Simulation summary

RhPd₄Ga₂Al₄ (P-3m1) was studied in DFT (r2SCAN), where its net magnetic moment μ equals 0.00 Bohr magnetons per atom.

Within DFT (r2SCAN), Zr₂Ir₄ZnAl (I4/mmm) is found to have a density ρ of 13.83 g/cm3, an atomization energy per atom of 6.46 eV/atom and an electronic density of states at the Fermi level N(EF) of 0.287 per eV per atom.

Cr₅B₄ (Immm) was studied in DFT (r2SCAN), where its net magnetic moment μ equals 0.04 Bohr magnetons per atom.

BaIr₄As₁₂ (Im-3) was studied in r²SCAN+rVV10, where its density ρ equals 9.38 g/cm3, its decomposition energy (negative if stable) equals 55 meV atom⁻¹, its atomization energy per atom equals 4.63 eV/atom and its electronic density of states at the Fermi level N(EF) equals 0.55 per eV per atom.

Cs10Ag5MnTa4Te20 (Fddd) was studied in r²SCAN+rVV10 (remark: the magnetic order is undecided), where its largest site-resolved magnetic moment equals 3.08 Bohr magnetons, its saturation magnetisation μ_0M_s equals 0.01 T and its min(E_non-FM) − EFM equals 0.0 meV per magnetic atom.

Cu₅Al₂₅TeS₃₉ (P1) was studied in hybrid DFT (HSE06), where its calculated lowest direct bandgap equals 2.43 eV and its calculated E_gap with SO coupling equals 2.37 eV.

Within DFT (r2SCAN), Ta18N17 (P-6m2) (remark: the magnetic order is undecided) is found to have a net magnetic moment μ of 0.02 Bohr magnetons per atom.

Np₄Tc₇Ge₆ (Im-3m) was studied in DFT (r2SCAN), where its formation energy per atom equals -0.46 eV/atom.

ZnIn₆Al₂SnN₁₀ (P2₁) was studied in DFT (r2SCAN), where its density ρ equals 6.34 g/cm3, its decomposition energy (negative if stable) equals 16 meV atom⁻¹ and its atomization energy per atom equals 4.10 eV/atom.

A neutral vacancy on the oxygen sublattice in Ba₂SrLaRu₂Nb₂O₁₂ (P4₂/nnm) was studied in DFT (r2SCAN), where its change in net spin moment caused by a single vacancy equals 0.00 Bohr magnetons.

Sr2Ga2Se5 (Pbca) was studied in r²SCAN+rVV10, where its net magnetic moment μ equals 0.00 Bohr magnetons per atom.

BaSb₂ (P2₁/m) was studied in DFT (r2SCAN), where its modulus of rigidity equals 16 GPa and its tensile modulus equals 41 GPa.

Within DFT (r2SCAN), a lithium nitridotungstate(102) slab (P4₂/nmc) is found to have a surface energy σ of 1.06 J/m^2.

a RhTi₂Te₄(101) slab (C2/m) was studied in DFT (r2SCAN), where its surface energy σ equals 0.31 J/m^2.

Within r²SCAN+rVV10, V2W3O14 (R-3m) is found to have a modulus of rigidity of 48 GPa and a tensile modulus of 114 GPa.

Within DFT (r2SCAN), NiIr₂Zn₂Ge₂ (P4/mmm) is found to have a bulk modulus B0 of 172 GPa.